r2SCAN meta-GGA gives the barium magnesium indium nitride BaMg2In2N4 (space group C2/m) an enthalpy of formation of -0.6 eV per atom. GGA-PBE predicts that CrTiS2 (space group P-3m1) has an enthalpy of formation of -1.0 eV per atom. r2SCAN meta-GGA predicts that the iron nitride Fe8N7 (space group F-43m) has an enthalpy of formation of 0.0 eV per atom. GGA-PBE gives the titanium tantalum vanadium oxide TiTaVO6 (space group P42nm) an enthalpy of formation of -2.7 eV per atom. r2SCAN meta-GGA predicts that La2PtCuSb4 (space group I-42m) (no spin) has an enthalpy of formation of -0.9 eV per atom. r²SCAN+U predicts that RbBaFe2O6 (space group Cm) has an enthalpy of formation of -1.7 eV per atom. r2SCAN meta-GGA predicts that Sm5Bi3 (space group P63/mcm) has an enthalpy of formation of -0.9 eV per atom. r²SCAN+rVV10 gives Cs2PoBr6 (space group Fm-3m) an enthalpy of formation of -1.3 eV per atom. r2SCAN meta-GGA predicts that O7P2Tc (space group P21) has an enthalpy of formation of -2.1 eV per atom. r2SCAN meta-GGA gives Al(N3)3 (space group R-3) an enthalpy of formation of 0.2 eV per atom. GGA-PBE gives the tantalum boride Ta3B7 (space group P6/m) an enthalpy of formation of -0.6 eV per atom. r²SCAN+rVV10 predicts that RbAlTi2O6 (space group C2/m) has an enthalpy of formation of -3.2 eV per atom. r²SCAN+rVV10 gives KV2O2F5 (space group I4/mmm) an enthalpy of formation of -3.0 eV per atom. GGA-PBE gives CeMgAg (space group P-62m) an enthalpy of formation of -0.1 eV per atom. r2SCAN meta-GGA predicts that N3PTi (space group C2/c) has an enthalpy of formation of -1.0 eV per atom. r2SCAN meta-GGA predicts that HgMo6Se2S6 (space group R-3) has an enthalpy of formation of -0.7 eV per atom. GGA-PBE gives the magnesium manganese oxide MgMnO3 (space group Pnma) an enthalpy of formation of -2.1 eV per atom. r²SCAN+rVV10 predicts that FeSeCl8 (space group Cm) has an enthalpy of formation of -0.7 eV per atom. r²SCAN+U predicts that Li2FeBO4 (space group Pc) has an enthalpy of formation of -2.3 eV per atom. r2SCAN meta-GGA gives the uranium rhodium germanide URh2Ge2 (space group P4/nmm) an enthalpy of formation of -0.7 eV per atom. r2SCAN meta-GGA gives the potassium tantalum sulfide K3TaS4 (space group I-43m) an enthalpy of formation of -1.5 eV per atom. r²SCAN+rVV10 gives the actinium iodide AcI3 (space group P63/m) an enthalpy of formation of -1.8 eV per atom. r²SCAN+rVV10 predicts that K3As (space group P63/mmc) has an enthalpy of formation of -0.5 eV per atom. In experiments on it, the formation enthalpy is -186.2 kJ/mol, or -0.4825 eV/atom (298 K). r²SCAN+U gives CsMnBr4 (space group C2221) an enthalpy of formation of -1.2 eV per atom. r2SCAN meta-GGA gives the zirconium palladium beryllium antimonide Zr3Pd3BeSb2 (space group P3m1) an enthalpy of formation of -0.6 eV per atom. GGA-PBE gives Sc2NiSi (space group P21/m) an enthalpy of formation of -0.7 eV per atom. r²SCAN+rVV10 predicts that CrIBr2 (space group C2/m) has an enthalpy of formation of -0.9 eV per atom. When CrIBr2 (phase not stated) is measured, the formation enthalpy is -79 kcal/mol (298 K). GGA-PBE predicts that Fe2K3O7P (space group Cm) has an enthalpy of formation of -1.8 eV per atom. r²SCAN+rVV10 predicts that the barium scandium zirconium telluride BaSc2ZrTe6 (space group P312) has an enthalpy of formation of -1.4 eV per atom. r²SCAN+U predicts that CrF4KO (space group I4) has an enthalpy of formation of -2.6 eV per atom. GGA-PBE gives stannite CdCu2S4Sn an enthalpy of formation of -0.4 eV per atom. r2SCAN meta-GGA predicts that AlAsBa2O6 (space group Fm-3m) has an enthalpy of formation of -2.5 eV per atom.